First-principles data

DFT-PBEsol run on Cl on the Ni site at the coincidence interface between NiAl(110) and Si-terminated 3C-SiC(111), one solute atom per 1.16 nm², matched at 10:14 surface cells, rotated by 10.9°, SiC strained by 1.4% and -0.6% (remark: not checked against measurements; an idealized interface, with no sites tried inside the SiC) finished: E_seg,min (from a substitutional site in bulk NiAl, negative if bound) = -2.24 eV
DFT (r2SCAN) run on Ru_Al at the Σ3 (111)[1-10] STGB in CsCl-type NiAl, substituting for Al 0.8 Å from the boundary plane, one solute atom per 0.57 nm² (remark: not checked against measurements) finished: energy change on moving the solute from a substitutional site in bulk NiAl to the segregation site = -0.49 eV